Task: estimate the PBEsol result for a neutral Si-on-Cu antisite in La2CuZnSi2 (P-6m2) (24-atom cell).
Answer: density of states within about 0.4 eV of the Fermi energy 0.578 states/eV per atom

Task: estimate the HSE06 result for the Al_Ga defect in Ca3Pt4Ga4 intermetallic (I-42m, No. 121) (1 in 12).
Answer: density of states within about 0.4 eV of the Fermi energy 0.265 states/eV per atom

Q: What does HSEsol give for the neutral V_N defect in Ca6Mg2N (calcium magnesium nitride) (Fm-3m, No. 225) (36-atom cell)?
A: The density of states within about 0.4 eV of the Fermi energy is 0.665 states/eV per atom.

Q: What does MS1 give for the neutral V_Si defect (site 2 of 3) in Fe4AlSi3 (iron aluminum silicide) (P4/mmm, No. 123) (32-atom cell)?
A: The density of states within about 0.4 eV of the Fermi energy is 0.707 states/eV per atom.